Compound & System & Method & Remark & Smallest-magnitude principal value of the ⁴⁷Ti hyperfine tensor [MHz] & Principal value of A(⁴⁷Ti) with the second-largest magnitude [MHz] & Principal value of A(⁴⁷Ti) with the largest magnitude [MHz] & Core contribution to A$_{iso}$(⁴⁷Ti) [MHz] \\
\hline
rutile (titanium dioxide) & Pd substituting for Ti (Pd$_\text{Ti}$), charge -1, spin 1/2, about D2h symmetry, nucleus: Ti with 6 O at 1.87 to 2.00 Å, 3.58 Å from the atom with the most spin, mean of 4 alike & HSE06 & hardly checked against measurements for such a metal & 0.61 & 1.37 & 2.74 & 1.59 \\